HSE06 on r2SCAN geometries gives an In atom (bonded to 5 O; 3.89 Å from the defect) at an O vacancy holding two H (charge +2; as one H on metal and a hydroxyl; the missing O was bonded to 1 In, 1 Ga and 1 Zn; nearest metals Zn at 1.9 Å, In at 2.1 Å, Ga at 2.7 Å, Zn at 3.4 Å and Zn at 3.4 Å) in a-InGaZnO$_{4}$ (low density, 5.53 g/cc) (remark: such values missed their lab check, which had only other elements; a learned potential made the glass; the sign means little, as η is near 1) a QCC C_Q for In-115 of 257 MHz.